First-principles data

An ordered monolayer of the carboxylic acid C12H25NO2 (R-COOH → RCOO* + ½ H2, R = 11-aminoundecyl) on clean Ru(0001) single-crystal surface (3.97 molecules per nm², 1 per cell) was studied in r2SCAN+rVV10 on rev-vdW-DF2 geometries (remark: not checked against measurements), where its reaction energy per molecule relative to the uncoated surface and gas-phase molecules (negative = favorable) equals -2.42 eV and its work function of the bare surface equals 5.17 eV.